DFT results

r²SCAN + T-matrix and Boltzmann transport predicts that Pt substituting for Zn (Pt_Zn) in GaInO4Zn (No. 160) (ordered host, defect charge +2, spin moment 2 μ_B per defect, carrier scattering of phonons omitted, defect density 1E20/cm³, direction-averaged) (remark: this method missed its lab check on dopants that give free carriers; the defect's scattering is probably a little low; leaves out scattering by the defect's spin or reorientation; the real, disordered material conducts heat much less well) has a lattice thermal conductivity at 200 K of 21.0 W/(m K), a lattice thermal conductivity at 400 K of 11.4 W/(m K) and a lattice thermal conductivity at 600 K of 8.00 W/(m K).
B2GP-PLYP-D3(BJ)//ωB97X-D3(BJ) gives the gas-phase dissociation VCp → V + Cp (remark: not checked against measurements; a ground state's spin is unsure) a bond dissociation energy at 0 K of 3.50 eV.
PBEsol + Landauer transport predicts that Co at the (11-23)[1-100] symmetric tilt grain boundary in hcp Ru (substitutional at Ru site, 1.21 solute atoms/nm²) (remark: the same calculation in r2SCAN missed its lab check on pure metals' clean boundaries; what a magnetic solute adds depends strongly on the functional; the functionals differ on the solute's moment; may not be converged) has a specific resistance of one spin channel alone (spin up) of 1.27 fΩ m² and a specific resistance of one spin channel alone (spin down) of 1.28 fΩ m².
r²SCAN-D4/SMD//B3LYP-D4 with no outer waters and a literature proton hydration energy gives the aqueous half-reaction [Co(HO2)(H2O2)(O2)(H2O)3] + e⁻ ⇌ [Co(HO2)3(H2O)3]⁻ (ligand, in any protonation state: peroxide) (remark: the same calculation in ωB97M-V/SMD missed its lab check; the method's mean absolute error on like measurements is 0.26 V; a ligand is largely a radical, so the oxidation state is only formal) a standard reduction potential vs SHE of 0.09 V.